According to LDA, KRbMg3GeP4 [P2] (remark: doubtful: it includes the strain energy of another functional's geometry) has a mixing enthalpy with respect to C222 Rb2Mg3GeP4 and C222 K2Mg3GeP4 of 0.662 meV/atom.